Rb2S4SnZn (#82); DFT-PBEsol; atomic volume 27.7 Å^3/atom
B2K3Pd7 (#166); DFT-r2SCAN; r.m.s. velocity on the Fermi surface 5.62 10⁵ m/s; intermediate plasma frequency ωp normalized to the smallest ωp 1.3